DFT results

Task: estimate the r2SCAN result for interstitial B at the coincidence interface of Al3Sc(111) with O-terminated α-quartz SiO2(0001) (most stable interstitial site, one solute atom per 0.87 nm², matched at 3:4 surface cells, rotated by 30°, SiO2 strained by 1.7% and 1.7%) (remark: not checked against measurements; an idealized interface, with no sites tried inside the SiO2; the partner has distorted; depends on the coverage, as the displaced atoms near their own image; may depend strongly on the coverage; a lower structure may exist).
Answer: segregation energy relative to an interstitial site in bulk Al$_{3}$Sc (negative = favourable) -1.99 eV